Compound & Space group & Theory & Formation energy [eV/atom] \\
\hline
B1 Cd1 Mg2 N3 & P6₃/mmc & PBEsol & -0.56 \\